Computed values

r2SCAN run on amorphous indium gallium zinc oxide with an atomic ratio of In:Ga:Zn = 1:4:1, Ga atom (bonded to 4 O; 3.55 Å from the defect) at an O vacancy (charge 0; the missing O was bonded to 1 In, 2 Ga and 1 Zn; nearest metals Ga at 1.5 Å, Zn at 1.7 Å, Ga at 2.3 Å, In at 2.3 Å and Ga at 3.5 Å) (remark: such values missed their lab check; a learned potential made the glass) finished: ⁷¹Ga C_Q = 13.3 MHz, η_Q = 0.57
LAK on r²SCAN geometries run on amorphous Ga-Zn oxide (Ga:Zn = 1:5), Ga atom (bonded to 4 O; 3.82 Å from the defect) at an O vacancy holding one H (charge +1; as H on metal; the missing O was bonded to 1 Ga and 3 Zn; nearest metals Zn at 1.9 Å, Ga at 2.0 Å, Zn at 2.0 Å, Zn at 2.4 Å and Zn at 3.1 Å) (remark: such values missed their lab check; a learned potential made the glass) finished: ⁷¹Ga C_Q = 18.6 MHz
LAK on r²SCAN geometries run on amorphous In-Ga oxide (In:Ga = 2:1), Ga atom (bonded to 5 O at 1.92 to 2.13 Å), defect-free, quenched sample 7 (remark: such values missed their lab check; a learned potential made the glass) finished: ⁷¹Ga C_Q = 22.1 MHz
r2SCAN run on Ga2O3 in the amorphous phase, Ga atom (bonded to 5 O; to 4 O without the defect; 3.99 Å from the defect) at interstitial H (charge -1; as H on metal; nearest metals Ga at 1.5 Å, Ga at 2.2 Å, Ga at 2.7 Å, Ga at 2.8 Å and Ga at 2.9 Å) (remark: such values missed their lab check; a learned potential made the glass; usually not the lowest form at this charge) finished: ⁷¹Ga C_Q = -12.2 MHz, η_Q = 0.71
HSE06 on r²SCAN geometries run on reduced-density amorphous InGaZnO4 (ρ = 5.53 g cm⁻³), Ga atom (bonded to 4 O; to 5 O without the defect; 3.71 Å from the defect) at an O vacancy holding two H (charge 0; as two H on metals; the missing O was bonded to 3 In and 1 Ga; nearest metals Ga at 1.9 Å, In at 2.3 Å, In at 2.4 Å, In at 2.8 Å and Zn at 3.3 Å) (remark: such values missed their lab check; a learned potential made the glass; includes a lasting rearrangement of the glass) finished: ⁷¹Ga C_Q = 14.9 MHz
LAK on r²SCAN geometries run on amorphous Ga-Zn oxide (Ga:Zn = 5:1), Ga atom (bonded to 4 O; 3.44 Å from the defect) at interstitial H (charge +1; as a hydroxyl; nearest metals Ga at 2.4 Å, Ga at 2.5 Å, Ga at 2.7 Å, Ga at 3.1 Å and Ga at 3.4 Å) (remark: such values missed their lab check; a learned potential made the glass; includes a lasting rearrangement of the glass) finished: ⁷¹Ga C_Q = 7.9 MHz
HSE06 on r²SCAN geometries run on amorphous In-Ga-Zn oxide (In:Ga:Zn = 3:1:1), Ga atom (bonded to 4 O; 3.98 Å from the defect) at an O vacancy with one H 3.4 Å away (charge -1; as H on metal; the missing O was bonded to 2 In, 1 Ga and 1 Zn; the metals nearest to the vacant site are In at 1.9 Å, In at 1.9 Å, In at 2.5 Å, Zn at 2.5 Å and Ga at 3.3 Å) (remark: such values missed their lab check; a learned potential made the glass; metals trap two of the electrons, and in HSE06 such forms are almost never as stable as charge +1; the sign means little, as η is near 1) finished: ⁷¹Ga C_Q = 10.8 MHz
LAK on r²SCAN geometries run on amorphous indium gallium zinc oxide with an atomic ratio of In:Ga:Zn = 3:2:1, Ga atom (bonded to 4 O at 1.82 to 1.89 Å) (the lower in coupling of 2 such), pristine structure from quench run 5 (remark: such values missed their lab check; a learned potential made the glass) finished: ⁷¹Ga C_Q = -20.5 MHz
r²SCAN with semicore states run on amorphous indium gallium zinc oxide with an atomic ratio of In:Ga:Zn = 2:3:1, Ga atom (bonded to 4 O at 1.84 to 1.87 Å) (the higher in coupling of 2 such), pristine structure from quench run 5 (remark: such values missed their lab check; a learned potential made the glass) finished: ⁷¹Ga C_Q = -5.2 MHz
r2SCAN run on amorphous In-Ga-Zn oxide (In:Ga:Zn = 1:3:2), Ga atom (bonded to 5 O; 3.84 Å from the defect) at interstitial H (charge +1; as a hydroxyl; nearest metals Zn at 2.3 Å, Ga at 2.3 Å, Zn at 2.8 Å, Ga at 2.9 Å and Ga at 3.0 Å) (remark: such values missed their lab check; a learned potential made the glass; includes a lasting rearrangement of the glass) finished: ⁷¹Ga C_Q = 13.9 MHz, η_Q = 0.68
LAK on r²SCAN geometries run on amorphous gallium-zinc oxide (2:1 Ga:Zn), Ga atom (bonded to 4 O; 3.34 Å from the defect) at interstitial H (charge +1; as a hydroxyl; nearest metals Ga at 2.4 Å, Ga at 2.4 Å, Ga at 2.6 Å, Ga at 2.9 Å and Ga at 2.9 Å) (remark: such values missed their lab check; a learned potential made the glass; includes a lasting rearrangement of the glass) finished: ⁷¹Ga C_Q = -17.5 MHz
r2SCAN run on amorphous In-Ga oxide (In:Ga = 1:5), Ga atom (bonded to 5 O; 3.87 Å from the defect) at interstitial H (charge -1; as a hydroxyl; nearest metals Ga at 2.4 Å, Ga at 2.7 Å, In at 2.7 Å, Ga at 2.8 Å and In at 3.2 Å) (remark: such values missed their lab check; a learned potential made the glass; it may ionize in a larger cell; metals trap two of the electrons, and in HSE06 such forms are almost never as stable as charge +1; the sign means little, as η is near 1) finished: ⁷¹Ga C_Q = 10.4 MHz, η_Q = 0.90
LAK on r²SCAN geometries run on amorphous gallium-zinc oxide (1:1 Ga:Zn), Ga atom (neighbours O at 1.80, 1.91, 1.98, 2.03 and 2.09 Å; nearest metal Ga at 2.99 Å; 2.48 Å from the defect) at interstitial H (charge +1; as a hydroxyl; nearest metals Zn at 2.5 Å, Ga at 2.5 Å, Zn at 2.5 Å, Zn at 2.6 Å and Ga at 2.8 Å) (remark: such values missed their lab check; a learned potential made the glass; includes a lasting rearrangement of the glass) finished: ⁷¹Ga C_Q = -12.5 MHz, η_Q = 0.85
HSE06 on r²SCAN geometries run on amorphous indium-gallium oxide (1:1 In:Ga), Ga atom (bonded to 5 O; 3.89 Å from the defect) at interstitial H (charge +1; as a hydroxyl; nearest metals Ga at 2.4 Å, Ga at 2.5 Å, In at 2.6 Å, In at 2.6 Å and In at 2.7 Å) (remark: such values missed their lab check; a learned potential made the glass) finished: ⁷¹Ga C_Q = -14.2 MHz
LAK on r²SCAN geometries run on amorphous indium gallium zinc oxide with an atomic ratio of In:Ga:Zn = 1:3:6, Ga atom (with a share of the trapped electrons; neighbours O at 1.91, 1.92 and 1.96 Å; nearest metal Zn at 2.49 Å; 1.54 Å from the defect) at an O vacancy with one H 2.9 Å away (charge -1; as H on metal; the missing O was bonded to 1 Ga and 2 Zn; the metals nearest to the vacant site are Ga at 1.5 Å, Zn at 1.7 Å, Zn at 1.8 Å, Zn at 2.7 Å and Ga at 3.3 Å) (remark: such values missed their lab check; a learned potential made the glass; metals trap two of the electrons, and in HSE06 such forms are almost never as stable as charge +1) finished: ⁷¹Ga C_Q = -24.3 MHz, η_Q = 0.36
r2SCAN run on amorphous indium-gallium oxide (1:2 In:Ga), Ga atom (bonded to 4 O; 2.59 Å from the defect) at interstitial H (charge -1; as H on metal; nearest metals Ga at 1.6 Å, Ga at 2.2 Å, Ga at 2.6 Å, In at 2.8 Å and Ga at 3.1 Å) (remark: such values missed their lab check; a learned potential made the glass; usually not the lowest form at this charge) finished: ⁷¹Ga C_Q = 20.0 MHz, η_Q = 0.49
r²SCAN with semicore states run on amorphous indium gallium zinc oxide with an atomic ratio of In:Ga:Zn = 1:1:4, Ga atom (bonded to 4 O at 1.82 to 1.91 Å), pristine structure from quench run 6 (remark: such values missed their lab check; a learned potential made the glass) finished: ⁷¹Ga C_Q = 15.9 MHz
r2SCAN run on amorphous indium gallium zinc oxide with an atomic ratio of In:Ga:Zn = 1:2:1, Ga atom (bonded to 4 O; 3.49 Å from the defect) at an O vacancy holding one H (charge -1; as H on metal; the missing O was bonded to 1 In, 1 Ga and 1 Zn; nearest metals Ga at 1.8 Å, Zn at 2.1 Å, In at 2.6 Å, Zn at 3.0 Å and Ga at 3.2 Å) (remark: such values missed their lab check; a learned potential made the glass; it may ionize in a larger cell; metals trap two of the electrons, and in HSE06 such forms are almost never as stable as charge +1) finished: ⁷¹Ga C_Q = 22.2 MHz, η_Q = 0.15
LAK on r²SCAN geometries run on amorphous gallium-zinc oxide (1:2 Ga:Zn), Ga atom (bonded to 4 O; 2.49 Å from the defect) at an O vacancy (charge +2; the missing O was bonded to 2 Ga and 2 Zn; nearest metals Zn at 2.1 Å, Ga at 2.2 Å, Ga at 2.5 Å, Zn at 2.6 Å and Zn at 3.1 Å) (remark: such values missed their lab check; a learned potential made the glass; includes a lasting rearrangement of the glass) finished: ⁷¹Ga C_Q = 35.5 MHz
LAK on r²SCAN geometries run on amorphous indium gallium zinc oxide with an atomic ratio of In:Ga:Zn = 4:2:3, Ga atom (bonded to 4 O; 3.69 Å from the defect) at an O vacancy (charge 0; the missing O was bonded to 2 In and 2 Zn; nearest metals Zn at 1.8 Å, In at 1.9 Å, Zn at 2.1 Å, In at 2.4 Å and Ga at 3.4 Å) (remark: such values missed their lab check; a learned potential made the glass) finished: ⁷¹Ga C_Q = -9.2 MHz
HSE06 on r²SCAN geometries run on amorphous In-Ga-Zn oxide (In:Ga:Zn = 1:1:2), Ga atom (bonded to 4 O; 3.38 Å from the defect) at an O vacancy holding one H (charge -1; as H on metal; the missing O was bonded to 2 Ga and 1 Zn; nearest metals Ga at 1.5 Å, Ga at 1.7 Å, Zn at 2.1 Å, Zn at 3.2 Å and Zn at 3.4 Å) (remark: such values missed their lab check; a learned potential made the glass; metals trap two of the electrons, and in HSE06 such forms are almost never as stable as charge +1) finished: ⁷¹Ga C_Q = 7.5 MHz